## alpha-molybdenum(IV) telluride, Mn-for-Mo substitution, 1-in-8 replacement
DFT-r2SCAN results
total spin magnetic moment of the cell: 1 μ_B
max. atomic spin moment m_s: 3.193 μ_B

## RhCoNi4Al6 (Pmm2), Zn-for-Ni substitution (site 4 of 4), 1-in-8 replacement
DFT-HSE06 results
D(E) averaged from about 0.4 eV below to about 0.4 eV above E_F: 0.247 states/eV per atom
spin polarisation in the vicinity of the Fermi level: -6.17 %
total spin magnetic moment of the cell: 4.019 μ_B
max. atomic spin moment m_s: 1.473 μ_B

## HfZr3S8 (R-3m), atomically thin sheet, 1-layer-thick film
HSE06+D3 results
mean nearest-neighbor separation: 2.545 Å
thickness d from the bottommost to the topmost atom: 2.883 Å
unit-cell edge length a: 7.310 Å

## L12 TaRh3
r2SCAN+SOC results
D(E) averaged from about 0.4 eV below to about 0.4 eV above E_F: 0.576 states/eV per atom